[r2SCAN] As6Cs2Si3Sn (No. 15): incompressibility = 35 GPa
[perturbation theory (r²SCAN)] Te2S (C2), temperature: 600, bands: hse06, carriers: holes, doping: 19: ion-clamped dielectric constant passed to AMSET = 11.9
[r²SCAN+rVV10] BiCl6Lu (No. 148): average volume per atom = 27.1 Å3/atom
[r2SCAN] HfO12S4Zr7 (No. 17): modulus of rigidity = 91 GPa, Young's modulus E = 235 GPa